Computed values

tetragonal Be1 Cd1 Ge2 Sb4 (space group I-4)
functional: r2SCAN
incompressibility: 52 GPa

tetragonal Hf4 N4 Zr1 (space group I4/m)
functional: r2SCAN+rVV10
incompressibility: 243 GPa

cubic Co1 Mn1 (space group Pm-3m)
functional: r2SCAN+rVV10
incompressibility: 214 GPa

Ag8Zn4In (space group C2/m)
functional: r2SCAN
incompressibility: 98 GPa

tetragonal Al2 Ge1 Zr1 (space group I4/mmm)
functional: r2SCAN
incompressibility: 114 GPa

tetragonal Ge1 Pd5 Tb1 (space group P4/mmm)
functional: r2SCAN
incompressibility: 148 GPa

tetragonal Ac1 Na1 S2 (space group I41/amd)
functional: r2SCAN+rVV10
incompressibility: 44 GPa

tetragonal ordered Mg0.25Cd0.25Zn0.5Se (space group I-42m)
functional: r2SCAN+rVV10
incompressibility: 59 GPa